Computed values

HSE06 hybrid DFT run on rutile germania, vacancy–F complex (V_O–F_O), lowest-energy structure taken separately for each charge (remark: not checked against measurements) finished: change in formation energy at a hydrostatic volume change of -1.5% (charge +1, Fermi level at the valence band top) = 86 meV, change in formation energy at a hydrostatic volume change of +1.5% (charge +1, Fermi level at the valence band top) = -100 meV, change in formation energy at -2% biaxial strain in the (001) plane (charge +1, Fermi level at the valence band top) = 337 meV, change in formation energy at +2% biaxial strain in the (001) plane (charge +1, Fermi level at the valence band top) = -442 meV, change in formation energy at -1% strain under uniaxial stress along [100] in the most favourable orientation (charge +1, Fermi level at the valence band top) = 45 meV, change in formation energy at +1% strain under uniaxial stress along [100] in the most favourable orientation (charge +1, Fermi level at the valence band top) = -64 meV
r2SCAN meta-GGA run on amorphous In-Ga-Zn oxide (In:Ga:Zn = 2:1:1), In atom (bonded to 7 O; to 6 O without the defect; 2.64 Å from the defect) at interstitial H (charge -1; as a hydroxyl; nearest metals Ga at 2.4 Å, In at 2.5 Å, In at 2.6 Å, Zn at 2.7 Å and In at 3.0 Å) (remark: not checked against measurements; a learned potential made the glass; it may ionize in a larger cell; metals trap two of the electrons, and in HSE06 such forms are almost never as stable as charge +1; without the cell's charged background, about 0.2 eV higher per unit of positive charge; with the core hole its sign may differ) finished: initial-state In 1s binding-energy shift (relative to its element's mean in the defect-free film) = -0.11 eV, initial-state In 1s binding-energy shift (relative to the same atom without the defect) = -0.17 eV